Computed values

Fe4Pt3Pd2 [#12], (001)-oriented surface, 7.7 Å slab by r2SCAN -> density of states N(E) averaged over approximately E_F ± 0.2 eV 0.596 states/eV per atom, DOS spin polarization near E_F -60.12 %, highest spin moment of any atom 3.479 μB
Y6PtZn5 [#65], (010)-oriented surface, 14.9 Å slab by r²SCAN+SOC -> density of states N(E) averaged over approximately E_F ± 0.2 eV 0.632 states/eV per atom
Mg3Y3Pd2Au [#189], (10-10)-oriented surface, 12.9 Å slab by HSE06 -> density of states N(E) averaged over approximately E_F ± 0.2 eV 0.723 states/eV per atom
Zr4ZnInC2 [#187], (11-20)-oriented surface, 8.3 Å slab by HSE06 -> density of states N(E) averaged over approximately E_F ± 0.2 eV 0.524 states/eV per atom
NbCo6Al5 [#65], (010)-oriented surface, 6.1 Å slab by r2SCAN -> density of states N(E) averaged over approximately E_F ± 0.2 eV 0.352 states/eV per atom, DOS spin polarization near E_F 2.93 %
SmOF [#166] by PBEsol -> density of states N(E) averaged over approximately E_F ± 0.2 eV 2.128 states/eV per atom, DOS spin polarization near E_F 100 %, highest spin moment of any atom 4.940 μB
CoPdSb2 [#164], (10-10)-oriented surface, 17.1 Å slab by rMS-RPBEl -> density of states N(E) averaged over approximately E_F ± 0.2 eV 0.594 states/eV per atom
Sc3Zn4Si2 [#189], (10-10)-oriented surface, 16.7 Å slab by r2SCAN -> density of states N(E) averaged over approximately E_F ± 0.2 eV 0.342 states/eV per atom